Computed values

Q: What does r2SCAN+rVV10 give for the reaction CH2* → CH* + H* (decomposition of an adsorbed fragment; the group's H moves to a surface Ge atom that is bonded to its site) bridging neighbouring atoms of two dimers in one row (Ge and Ge) on otherwise clean germanium (001)-(2×1) surface (surface supercell of 2.56 nm²) (remark: not checked against measurements; other bonds change too; the surface rearranged as it relaxed)?
A: The energy of reaction is 0.67 eV.

Q: What does HSE06 on r2SCAN geometries give for an O atom (neighbours Zn at 1.92 Å (which has 4 O), Zn at 2.04 Å (4 O), Ga at 2.08 Å (4 O), In at 2.12 Å (5 O); 2.49 Å from the defect) at an O vacancy (charge 0; the missing O was bonded to 2 Ga and 2 Zn; nearest metals Ga at 1.5 Å, Ga at 1.6 Å, Zn at 2.5 Å, Zn at 2.8 Å and Zn at 3.3 Å) in amorphous In-Ga-Zn-O (In:Ga:Zn = 1:1:4) (remark: such values missed their lab check; a learned potential made the glass; includes a lasting rearrangement of the glass)?
A: The ¹⁷O quadrupole coupling constant (C_Q) is 1.72 MHz and the EFG tensor asymmetry is 0.45.

Task: estimate the LAK on r2SCAN geometries result for an O atom (bonded to 1 In and 3 Zn; 3.22 Å from the defect) at an O vacancy (charge 0; the missing O was bonded to 2 In, 1 Ga and 1 Zn; nearest metals In at 1.7 Å, Zn at 1.9 Å, Ga at 2.1 Å, In at 2.7 Å and Zn at 3.7 Å) in amorphous In-Ga-Zn-O (In:Ga:Zn = 2:1:3) (remark: such values missed their lab check; a learned potential made the glass).
Answer: ¹⁷O quadrupole coupling constant (C_Q) 2.13 MHz

Task: estimate the r2SCAN ΔSCF on r2SCAN+rVV10 geometries result for an O atom (bonded to C and Si) of intact adsorbed Si(OEt)4 on bare W(110) (coverage 0.88 per nm²) (remark: its lab check passed, but had no case like this; partly dissociated, with a bond stretched by over 18%; at best metastable, as a reacted form is lower; the hole is probably overscreened in this small cell).
Answer: O 1s binding energy (referenced to the Fermi level, calibrated to one measured line) 532.28 eV

Q: What does optB88-vdW//rev-vdW-DF2 give for SiCl<sub>2</sub>SiCl<sub>3</sub>* → SiCl<sub>3</sub>* + SiCl<sub>2</sub>* on the Si-terminated HfSi(210) surface (b < c < a) (remark: not checked against measurements)?
A: The ΔE<sub>rxn</sub> (species adsorbed separately) is -0.73 eV.

Task: estimate the rev-vdW-DF2 result for the band of the antisymmetric N-C stretch of CH3 bonded to N (mixed with the rock of CH3 bonded to N; 3 modes per cell) at the reacting site after the step Zr-O-H* + Hf(NMe2)4 → Zr-O-Hf(NMe2)3* + HNMe2 (earlier: ZrCl4 binds at O-H and loses Cl as HCl, then H2O replaces the grafted group's Cl with OH, releasing HCl (three times)) on α-cristobalite SiO<sub>2</sub>(101) surface with 4.9 single silanol groups per nm² (simulation cell of 1.6 nm²) (remark: such values missed their lab check in r2SCAN+rVV10; the product may have lower forms).
Answer: harmonic freq. (intensity-weighted avg.) 1129 1/cm

Task: estimate the r²SCAN result for an O atom (bonded to 2 Ga and 1 Zn; 2.94 Å from the defect) at an O vacancy holding one H (charge -1; as H on metal; the missing O was bonded to 3 Ga; nearest metals Ga at 1.8 Å, Ga at 1.8 Å, Ga at 1.9 Å, Zn at 3.6 Å and Ga at 3.6 Å) in a-GaZnO (Ga:Zn = 5:1) (remark: such values missed their lab check; a learned potential made the glass; metals trap two of the electrons).
Answer: ¹⁷O quadrupole coupling constant (C_Q) 5.61 MHz and EFG tensor asymmetry 0.30

Task: estimate the HSE result for a H<sub>i</sub>-Mg<sub>Hf</sub> pair in ordered Hf<sub>0.5</sub>Zr<sub>0.5</sub>O<sub>2</sub> (No. 7) (spin-polarized, total moment 0 μB at charge state +1 and 1 μB at charge state 0) (remark: one charge is never the lowest (negative U)).
Answer: generalized coordinate change ΔQ, charge states +1/0 5.67 amu^½ Å and max. atomic displacement, +1/0 0.97 Å

Q: What does HISS give for oxygen vacancy point defect in non-crystalline Ga<sub>2</sub>O<sub>3</sub> (model 1 (180 atoms/cell), Fermi level at E<sub>C</sub>, reservoir ½O<sub>2</sub>) (remark: a learned potential made the glass; not checked against measurements)?
A: The formation plus migration energy for long-range diffusion, from the lowest-energy site, charge state +2 is 6.79 eV.

Q: What does r²SCAN give for Al<sub>3</sub>Pd<sub>2</sub>(10-10) surface (No. 164) (D513 structure, 18.2 Å slab, relaxed in the 1×1 cell, cut between atomic planes 1.22 Å apart, with Al outermost on one side and Pd and Al on the other, on the side cut with Al outermost, for the outermost Al atom)?
A: The atomic displacement along the outward surface normal from the bulk-truncated position is -0.07 Å, the lateral displacement relative to the bulk-terminated position is 0.35 Å, the net Bader charge is 1.27 e and the d<sub>min</sub>(Al-Pd) is 2.398 Å.

Task: estimate the HSE result for oxygen interstitial in melt-quenched amorphous InGaZnO<sub>4</sub> (3 K/ps) (remark: a learned potential made the glass; not checked against measurements; it may sooner change its charge at most sites; a lower hop is often missed).
Answer: standard deviation over sites of the lowest single-hop barrier (charge 0, the O-O bond passes to another pair of O) 0.26 eV

Q: What does rev-vdW-DF2 give for Ta(CH<sub>3</sub>)<sub>3</sub>Cl<sub>2</sub> adsorbed on an aluminum-terminated Al<sub>3</sub>Ta(110) slab precovered with 17.2 hydrogen atoms per nm² (A = 1.4 nm²) (remark: the surface itself rearranges; the layer rearranges into a higher form than its reference, and a lower one may exist; the search may have missed a lower arrangement of the layer; may include a further rebuilding of the surface)?
A: The minimum bond length from adsorbed-species chlorine to surface aluminum is 2.32 Å, the longest tantalum-carbon bond length in the adsorbate is 2.17 Å and the longest tantalum-chlorine bond length in the adsorbate is 2.68 Å.